With PET-MAD-S 1.6 (machine-learned potential), we obtain for a substitutional aluminum impurity at the silicon site (AlSi) (site 3 of 6) in monoclinic ordered Si₀.₅Ge₀.₅ (#6) (1 in every 12 substituted) a substitution energy E_sub of 0.48 eV.

With PBE, we obtain for a substitutional chlorine impurity at the sulfur site (ClS) (site 4 of 4) in monoclinic ordered Hf₀.₅Ti₀.₅S₂ (#7) (1 in every 16 substituted) (remark: doubtful: the cell isn't fully relaxed) a substitution energy E_sub of -0.38 eV.

With LDA, we obtain for a substitutional gallium impurity at the tin site (GaSn) (next to 3 Ge and 1 Si) in trigonal Sn₂SiGe₃ (#156) (1 in every 8 substituted) a substitution energy E_sub of -0.13 eV.

With PBE, we obtain for a substitutional indium impurity at the molybdenum site (InMo) in orthorhombic MoReS₂Te₂ (#44) (1 in every 4 substituted) a substitution energy E_sub of 1.70 eV.

With PBEsol, we obtain for a substitutional aluminum impurity at the gallium site (AlGa) in D019 Fe₃Ga (1 in every 6 substituted) a substitution energy E_sub of -0.12 eV.

Calculations on As substituting for Si (next to 3 Ge, 2 Si and 5 W) in W3GeSi5 (Fmm2) (1 in 15) with PW91 (remark: doubtful: it includes the strain energy of another functional's geometry) yield a substitution energy E_sub of 1.11 eV.

With SevenNet-0 (machine-learned potential), we obtain for a substitutional antimony impurity at the germanium site (SbGe) (site 1 of 2) in tetragonal HfZrGe₂O₈ (#119) (1 in every 6 substituted) a substitution energy E_sub of 2.27 eV.

With r²SCAN, we obtain for a substitutional aluminum impurity at the tin site (AlSn) in trigonal ordered Sn₀.₁₂₅Ge₀.₇₅Si₀.₁₂₅ (#156) (1 in every 4 substituted) a substitution energy E_sub of -0.33 eV.

With PBE, we obtain for a substitutional fluorine impurity at the carbon site (FC) in trigonal HfWCN (#156) (1 in every 9 substituted) a substitution energy E_sub of -0.52 eV.

With PET-OMat-S (machine-learned potential), we obtain for a substitutional manganese impurity at the titanium site (MnTi) in cubic Ta₃TiC₄ (#221) (1 in every 4 substituted) a substitution energy E_sub of 2.92 eV.

Calculations on a substitutional lanthanum impurity at the yttrium site (LaY) (site 3 of 3) in rhombohedral Y₃ScO₆ (#146) (1 in every 9 substituted) with PBE yield a substitution energy E_sub of 0.35 eV.

With vdW-DF, we obtain for Co substituting for Ga in LiPdGaCl6 (P-31c) (1 in 4) (remark: doubtful: it includes the strain energy of another functional's geometry) a substitution energy E_sub of 1.56 eV.